1. NbRu2 [I4/mmm]: HISS+SOC DOS near E_F (about ±0.2 eV) 0.427 states/eV per atom, average Fermi velocity 6.289 10⁵ m/s
2. Zn4S2SeTe [P3m1]: M11 calculated minimum direct band gap 5.985 eV